Simulation summary

Task: estimate the HSE06+BSE result for Ca2Mg2TaNbN6 [C2] (superlattice, 1/1 stacking).
Answer: n_BSE(589 nm) 2.854

Task: estimate the HSE06+BSE result for ordered Sr0.5Ca0.5F2 [P4/nmm] (superlattice, 4/4 stacking).
Answer: n_BSE(589 nm) 1.551